1. InGaZnO4 with an amorphous structure, 14 O atoms (those within 4 Å of the defect) at an O vacancy holding one H (charge +1; as H on metal; the missing O was bonded to 1 In and 2 Ga; nearest metals Ga at 1.9 Å, Ga at 2.1 Å, In at 2.3 Å, Zn at 2.8 Å and Zn at 3.1 Å): r2SCAN meta-GGA (remark: not checked against measurements; a learned potential made the glass; includes a lasting rearrangement of the glass; without the cell's charged background, about 0.2 eV higher per unit of positive charge) initial-state contribution to the mean oxygen 1s binding-energy shift from the same atoms in the absence of the defect 0.06 eV
2. non-crystalline In–Ga–Zn oxide with [In]:[Ga]:[Zn] = 1:3:2, 10 O atoms (those within 4 Å of the defect) at an O vacancy holding one H (charge +1; as H on metal; the missing O was bonded to 1 In and 3 Ga; nearest metals Ga at 1.6 Å, Ga at 2.3 Å, In at 2.4 Å, Ga at 2.5 Å and Ga at 3.1 Å): r2SCAN meta-GGA (remark: not checked against measurements; a learned potential made the glass; without the cell's charged background, about 0.2 eV higher per unit of positive charge) initial-state contribution to the mean oxygen 1s binding-energy shift from the same atoms in the absence of the defect 0.13 eV